r²SCAN ΔSCF on r²SCAN+rVV10 geometries gives a surface Pd atom (bonded to 9 Pd, and to C of the adsorbate; 0.2 Å above the adsorbate-free surface's top heavy atom; one of 2 alike) beside reacted GaEt3 (split into C2H5Ga (on Pd) and 2 × C2H5 (on Pd)) on clean Pd(111) surface (adsorbed at an areal density of 0.95/nm²) (remark: its lab check passed, but had no case like this; other products may be lower) a Pd 3d5/2 core-level binding energy relative to E_F (calibrated against one experimental peak) of 335.93 eV, a XPS chemical shift of Pd 3d5/2 from the substrate component of 0.85 eV, an initial-state Pd 3d5/2 chemical shift referenced to the substrate signal of 0.31 eV and a Pd 3d5/2 final-state shift vs. the substrate line of 0.54 eV.